Computed values

Formula & Symmetry & System & Method & Remark & Result & expt. \\
\hline
ordered LaAl0.5Ga0.5O3 & P4/mmm, no. 123 & - & AM05 & - & calculated band gap 3.40 eV & - \\
Pt1 S4 Se4 Sn2 Zr1 & - & atomically thin sheet & PBE0@PBE & - & calculated band gap 1.81 eV & - \\
GaAl2Sb3 & P3m1 & - & HSE03 & - & calculated band gap 1.10 eV & - \\
Cd1 Hg2 Sr1 & Fm-3m, no. 225 & - & GGA-PBEsol & - & density 9.941 g/cm³; mean distance to the nearest neighbour 3.195 Å; lattice constant a 7.378 Å; mean distance from the Cd site to its 8 nearest neighbours 3.195 Å & - \\
Ge2 Sb1 Sc1 Te5 & P3m1, no. 156 & - & DFT-LDA & - & calculated band gap 0.27 eV & - \\
beta-lithium aluminide & - & - & r2SCAN meta-GGA & - & lattice constant a 6.329 Å; density 1.778 g/cm³; mean distance to the nearest neighbour 2.740 Å & a = 6.37 Å (δ, cubic), density = 1.725 g/cm³ (δ, cubic) \\
Dy6 Ge1 Mn23 & Fm-3m, no. 225 & - & GGA-PBE & - & lattice constant a 12.31 Å & - \\
ordered Nb0.5Ta0.5 & Cmmm, no. 65 & - & PW91 & - & density of states at the Fermi level 1.427 states/eV per atom; mean Fermi velocity 5.368 10⁵ m/s & - \\
Ni4 Ta3 & R-3, no. 148 & - & PET-OMat-S (machine-learned potential) & - & volume 14.0 Å³ per atom & - \\
ordered Sn0.6Ge0.3Si0.1 & R3m, no. 160 & - & GFN1-xTB (tight binding) & - & elastic constant C44 11.98 GPa & - \\
Ba4 Nb1 S8 Sb1 & C2/m, no. 12 & under uniaxial strain of -2.4% in the [010] direction & SevenNet-l3i5 (machine-learned potential) & - & energy relative to the unstrained cell 3.426 meV/atom; uniaxial stress, positive in tension -1.723 GPa & - \\
Ge1 O2 Pb1 & P4mm, no. 99 & - & vdW-DF-cx & - & mean electron mass 0.24 electron masses & - \\
Co3 Ni2 Si10 & R-3m, no. 166 & - & r2SCAN meta-GGA & - & volume 12.6 Å³ per atom & - \\
Na1 P1 Sr1 & P-62m, no. 189 & (0001) plane strained biaxially by -1% & PET-MAD-S 1.6 (machine-learned potential) & without LO-TO splitting & top optical phonon 257 cm⁻¹ & - \\
C1 Cr1 N1 Ru1 & R3m, no. 160 & - & SevenNet-0 (machine-learned potential) & doubtful: it relaxed to a cell whose proportions differ from the given one's by over 8% & elastic constant C11 308.1 GPa; elastic constant C12 177.2 GPa; elastic constant C13 7.99 GPa; elastic constant C33 87.95 GPa; elastic constant C44 -46.47 GPa & - \\
Mo2 Se8 Ta1 W1 & Cm, no. 8 & under uniaxial strain of +0.75% in the [010] direction & r²SCAN+rVV10 & doubtful & density of states within about 0.4 eV of the Fermi level 0.249 states/eV per atom & - \\